compound	case	theory	remark	result
silanol-terminated SiO<sub>2</sub>(101) in the α-cristobalite structure, α<sub>OH</sub> = 4.9 OH/nm² (single silanols only)	reaction O-H* + Mn(EtCp)2 → O-Mn(EtCp)* + EtCpH (first ligand exchange), slab model with a 1.63 nm² lateral cell	ωB97M-V//r²SCAN+rVV10	r2SCAN+rVV10 missed its lab check on barriers; a higher saddle may lie on the way; a spin crossing wasn't calculated; the path ends above the lowest product, and the step's own rise may be far lower	overall barrier (largest rise from any state to a later one, desorption included) 1.21 eV
amorphous multicomponent oxide with In, Ga and Zn cations in a mole ratio of 1:1:2	O atom (bonded to 3 In; 3.46 Å from the defect) at interstitial H (charge -1; as H on metal; nearest metals Zn at 1.6 Å, In at 1.9 Å, Ga at 2.5 Å, Ga at 3.0 Å and Ga at 3.4 Å)	r2SCAN meta-GGA	such values missed their lab check; a learned potential made the glass; usually not the lowest form at this charge; includes a lasting rearrangement of the glass	quadrupole coupling C_Q of ¹⁷O 5.20 MHz; field-gradient asymmetry η 0.39
cubic GaAs	Co<sub>Ga</sub>, charge -1, spin 3/2, about Td symmetry, nucleus: As with 4 Ga at 2.45 to 2.46 Å, 10.12 Å from the atom with the most spin, mean of 12 alike	r²SCAN on HSE06 geometries	the isotropic part lacks core polarization; in a test radical the isotropic part was over 25% off the all-electron value	isotropic ⁷⁵As hyperfine coupling a 2.32 MHz; axial ⁷⁵As hyperfine coupling b (A∥ = a + 2b) 0.26 MHz
oxygen vacancy with an added hydrogen atom near the interface of SiO<sub>2</sub> deposited on the polar faces of Al<sub>0.25</sub>Ga<sub>0.75</sub>N	a-SiO<sub>2</sub>, 1.0 Å from interface 1 on metal-polar Al<sub>0.25</sub>Ga<sub>0.75</sub>N(0001)	r2SCAN meta-GGA	one site in one model; this method missed its lab check	Si-H bond length (charge state +1) 1.571 Å; harmonic Si-H stretch wavenumber (charge state +1) 1718 cm-1; anharmonic Si-H stretch wavenumber (charge state +1) 1649 cm-1; harmonic Si-D stretch wavenumber (charge state +1) 1236 cm-1; anharmonic Si-D stretch wavenumber (charge state +1) 1200 cm-1